Calculations on the reaction Ru(C2H5)Cp(CO)2* → Ru(C2H5)Cp(CO)* + CO* on Ru(10-15) precovered with 11.8 H per nm² (slab cell with a surface area of 1.69 nm²) with rev-vdW-DF2 (remark: the saddle has no imaginary mode on a rigid slab) yield a dTS(Ru-C), breaking bond of 2.44 angstrom, a Bader charge on the adsorbate in the transition state (net) of -0.51 e and a ZPE correction to the forward barrier of -0.02 eV.
With rev-vdW-DF2, we obtain for the reaction RuCl2(CO)3* → RuCl2(CO)2* + CO* on Al-terminated RuAl(100) whose surface already holds 1.9 CH3CH(CH2)CH3 per nm² (slab cell with a surface area of 1.07 nm²) a dTS(Ru-C), breaking bond of 2.63 angstrom, a ν_imag of the transition state (magnitude, slab frozen) of 53 cm^-1, a Bader charge on the adsorbate in the transition state (net) of -2.92 e and a ZPE correction to the forward barrier of -0.03 eV.